Task: estimate the r²SCAN+rVV10 result for a surface Cl atom (bonded to Hf of the adsorbate; 2.5 Å above the adsorbate-free surface's top heavy atom) beside reacted Hf(MeCp)2Me(OMe) (split into C13H17ClHfO (with Cl from the slab, with no bond to the surface) and CH3 (on Si)) on Si(100)-(2×1):Cl with Cl–Si–Si–Cl dimers (coverage 0.42 per nm²) (remark: other products may be lower).
Answer: interatomic distance of the Cl-Hf bond (substrate to adsorbate) 2.43 Å